Computed values

| Crystal | Case | Theory | Remark | ΔE_ads prior to reaction (< 0 when bound) [eV] |
|---|---|---|---|---|
| amorphous SiO2 with a free OH density of 1.4 nm⁻² | etch step (*O)2SiF2 + HF(g) → (*O)SiF3 + *OH (HF breaking the Si-O back bond; once the site has reacted with 1 HF), at the Si that starts bonded to F at 1.58, F at 1.58, O at 1.59 and O at 1.61 Å, whose 1.59 Å bond breaks, 1.45 nm² cell | RPBE//r²SCAN+rVV10 | not checked against measurements; one patch of a glass that a learned potential made; one site of one small amorphous model; the surface is metastable, as it has a lower form | 0.05 |